Computed values

Task: estimate the HSE06-D3(BJ)//r2SCAN+rVV10 result for the reaction SiMe2(NMe2)2 → SiMe2(NMe2)* + NMe2* (SiMe2(NMe2)2 = bis(dimethylamino)dimethylsilane) on amorphous HfO2 with 6.7 OH per nm² (1.19 nm² cell) (remark: not checked against measurements; one patch of a glass that a learned potential made; other bonds change too).
Answer: E(adsorbed products) − E(separated reactants), with the surface annealed -0.94 eV

Q: What does r2SCAN with HSE06 band edges + a polaron self-interaction correction give for a Cl_O center in ferroelectric LiNbO3 (R3c, no. 161) (remark: the host's gap is unsure; this method missed its lab check)?
A: The (0/+1) defect level above the top of the valence band is 4.32 eV and the (0/+1) defect level below the bottom of the conduction band is 0.71 eV.